Within ωB97M-V/C-PCM//B3LYP-D4, Ti–O bond cleavage in TiF3-OTi(OH)3 (a cluster model of TiO2) by HCl in aqueous solution (with 3 extra waters treated explicitly, 1 mol L⁻¹ preassembled etchant, metal first coordinates the incoming group) (remark: this method missed its lab check; a structure keeps a stray imaginary mode; includes the metal's uptake of water; the metal may hold too few waters; forms with a further bridge, which can be much lower, were left out) is found to have a Gibbs energy of the 2nd intermediate with respect to the infinitely separated reactants at 25 °C (bond retained, new group other than water coordinated to the metal) of -42.4 kJ mol⁻¹.